{"compound": "TiCl2", "space_group": "P-3m1", "system": "at 1.5 GPa", "method": "PBE+D3(BJ)", "density of states within about 0.2 eV of the Fermi level [states/eV per atom]": 0.642}
{"compound": "Ti₄Al₃Ru", "space_group": "Im3̄m", "method": "DFT-PBE", "density of states within about 0.2 eV of the Fermi level [states/eV per atom]": 1.323, "largest spin moment on one atom [μB]": 0.000}